RPBE-D3//r²SCAN+rVV10 predicts that CO₂ adsorbed on a β-Si₃N₄(0001) surface terminated with 6.0 NH₂ nm⁻² and 6.0 NH nm⁻² (molecular adsorption, coverage 0.67 nm⁻²) (remark: not checked against measurements) has an E_ads (negative for stable adsorption) of -0.25 eV.
r²SCAN ΔSCF gives a complex of a missing zinc atom and an aluminum substitutional on gallium in monoclinic InGaZnO₄ (indium gallium zinc oxide) [#10] (Ga and Zn ordered in rows, charge -2, atom: Al with 5 O at 1.76 to 2.10 Å, part of the defect) (remark: such values missed their lab check, which had only other elements) an Al 2p BE shift referenced to the aluminum-on-gallium defect with charge 0 of -0.82 eV, an initial-state contribution to the Al 2p core-level shift relative to substitutional Al on the Ga site in charge state 0 of -0.84 eV and a final-state screening term in ΔEB(Al 2p) relative to Al_Ga(q = 0) of 0.02 eV.
HSE06 predicts that the nickel interstitial in diamond-cubic germanium [#227] (lowest-energy state along the hop path) (remark: the same calculation in r2SCAN missed its lab check) has a relaxation volume ΔV_rel of the 0 charge state of 6.8 Å^3.
scalar-relativistic PBE0 predicts that the K–Ge pair (neutral atoms, isolated) (head-on impact, CM-frame energies, lowest electronic state obtained) (remark: not checked against measurements) has a minimum internuclear distance at a collision energy of 1 eV of 2.157 Å, a minimum internuclear distance at a collision energy of 3 eV of 1.951 Å, a minimum internuclear distance at a collision energy of 10 eV of 1.610 Å, a minimum internuclear distance at a collision energy of 30 eV of 1.316 Å, a minimum internuclear distance at a collision energy of 100 eV of 1.012 Å and a minimum internuclear distance at a collision energy of 300 eV of 0.745 Å.